Computed values

With HSE, we obtain for the point defect Sb_P (site 3 of 3) in Ca2AgCu3P4 (P-4m2) (Sb doping level: 25%) a DOS near E_F (about ±0.4 eV) of 0.255 states/eV per atom. Calculations on CsCl-type RuSi (Pm-3m) with r2SCAN+SOC yield a DOS near E_F (about ±0.4 eV) of 0.147 states/eV per atom. Calculations on the point defect Ni_Pd (next to 4 Mg and 8 Pd) in MgCoPd6 (P4/mmm) (1 out of 24) with PBEsol+SOC yield a DOS near E_F (about ±0.4 eV) of 1.127 states/eV per atom, a net μ_spin per cell of 13.35 Bohr magnetons, a largest single-site spin moment (m_max) of 2.014 Bohr magnetons and a maximum absolute site-resolved orbital moment m_orb of 0.095 Bohr magnetons. Calculations on the point defect Sc_Al (6-fold site) in Cu2Al3 (P-3m1) (1 out of 27) with GGA-PBEsol yield a DOS near E_F (about ±0.4 eV) of 0.315 states/eV per atom. Calculations on Zr10IrSb5 (C2) with optPBE-vdW yield a DOS near E_F (about ±0.4 eV) of 0.820 states/eV per atom. With HSE, we obtain for the neutral point defect V_Y (next to 2 Al and 4 Cl) in Y4AlCl5 (P-1) (30 atoms per supercell) a DOS near E_F (about ±0.4 eV) of 0.265 states/eV per atom. Calculations on Hf2Nb3TiC6 (C2/m) with GGA-PBEsol yield a DOS near E_F (about ±0.4 eV) of 0.306 states/eV per atom. With GGA-PBEsol, we obtain for Hf substituting for Ti (site 2 of 3) in Ta4Ti3C7 (R3m) (11.1% Hf) a DOS near E_F (about ±0.4 eV) of 0.282 states/eV per atom. Calculations on Bi substituting for Ge in Nb2Mn3Ge (P63/mmc) (25% Bi) with HSE (remark: doubtful: the cells may be in different spin or electronic states, so their differences needn't come from the stated change) yield a DOS near E_F (about ±0.4 eV) of 0.554 states/eV per atom, a near-E_F spin polarization of 13.84 % and a net μ_spin per cell of 40.59 Bohr magnetons. With SG4, we obtain for the neutral point defect Ni_Al (4-fold site) in NiZn2Al6 (P31m) (27 atoms per supercell) a DOS near E_F (about ±0.4 eV) of 0.375 states/eV per atom. Calculations on the point defect Li_Mg in BaMgCuAs2 (I-4m2) (1 out of 5) with BEEF-vdW yield a DOS near E_F (about ±0.4 eV) of 0.475 states/eV per atom. With HSE, we obtain for FeCoNi4S8 (I-4m2) a DOS near E_F (about ±0.4 eV) of 0.332 states/eV per atom. Calculations on Mg19CdAu12 (P312) with optB88-vdW (remark: doubtful) yield a DOS near E_F (about ±0.4 eV) of 0.304 states/eV per atom. With r²SCAN, we obtain for Y6FeTe2 (P-62m) a DOS near E_F (about ±0.4 eV) of 0.829 states/eV per atom, a near-E_F spin polarization of 5.46 % and a largest single-site spin moment (m_max) of 2.617 Bohr magnetons. Calculations on MoWCrPdN (Pmmm) with OFR2 yield a DOS near E_F (about ±0.4 eV) of 0.940 states/eV per atom. With r2SCAN+D4, we obtain for the neutral point defect V_Ag (next to 7 Ag and 5 Al) in Ag4Al3 (Immm) (35 atoms per supercell) a DOS near E_F (about ±0.4 eV) of 0.270 states/eV per atom. Calculations on Al substituting for Ge in SrRu2Ge2 (I4/mmm) (1 in 10) with r²SCAN yield a DOS near E_F (about ±0.4 eV) of 0.467 states/eV per atom. With r²SCAN, we obtain for the point defect Cd_Ga (site 3 of 3) in Ca2Zn3Ga4Si (C222) (1 out of 12) a DOS near E_F (about ±0.4 eV) of 0.241 states/eV per atom. With SOGGA11, we obtain for the neutral point defect B_Ge in Mn5B2Ge (Fmmm) (32 atoms per supercell) a DOS near E_F (about ±0.4 eV) of 0.993 states/eV per atom, a near-E_F spin polarization of 18.16 %, a net μ_spin per cell of 26.72 Bohr magnetons and a largest single-site spin moment (m_max) of 1.568 Bohr magnetons. Calculations on W3MoSi8 (P4/mmm) with BEEF-vdW yield a DOS near E_F (about ±0.4 eV) of 0.127 states/eV per atom. Calculations on Hf3Co7Ni2 (C2/m) with GGA-PBEsol yield a DOS near E_F (about ±0.4 eV) of 1.215 states/eV per atom, a near-E_F spin polarization of -27.65 % and a largest single-site spin moment (m_max) of 0.880 Bohr magnetons. With HSE, we obtain for the neutral point defect Sr_i in Sr2IrPt3Ge4 (P-4m2) (30 atoms per supercell) a DOS near E_F (about ±0.4 eV) of 0.288 states/eV per atom. Calculations on Zn substituting for Ge in ScFeGe (I4/mmm) (1 in 10) with r²SCAN (remark: doubtful: it relaxed to a cell whose proportions differ from the given one's by over 8%) yield a DOS near E_F (about ±0.4 eV) of 0.765 states/eV per atom, a near-E_F spin polarization of -23.76 %, a net μ_spin per cell of 24.4 Bohr magnetons and a largest single-site spin moment (m_max) of 2.820 Bohr magnetons. Calculations on the neutral point defect H_i in Ca2Pt7CuP3 (I-4m2) (26 atoms per supercell) with r2SCAN+SOC yield a DOS near E_F (about ±0.4 eV) of 0.421 states/eV per atom.